the dissociation of adsorbed H2O into adsorbed OH and H on (CH3)3CN-precovered Mo(110) (2.9 (CH3)3CN per nm²) (in-plane cell area 1.75 nm²) was studied in r²SCAN+rVV10//rev-vdW-DF2 (remark: the same calculation in rev-vdW-DF2 missed its lab check on clean surfaces' barriers), where its activation energy from the adsorbed reactant equals 0.32 eV and its transition-state energy relative to the separately adsorbed products equals 2.10 eV.